DFT results

Compound & Symmetry & Case & Functional & d_NN(H–La) at q = +1 [Å] & off-center distance of the H dopant, charge state +1 [Å] & d_NN(H–La) at q = 0 [Å] & off-center distance of the H dopant, charge state 0 [Å] \\
\hline
hexagonal lanthanum oxide & P3̄m1 & hydrogen on the oxygen site (H_O), substitutional site 1a, first coordination shell 6 × La and 6 × O, average site-to-neighbour distance 2.94 Å & HSE06 hybrid DFT & 2.82 & 0.00 & 2.81 & 0.00 \\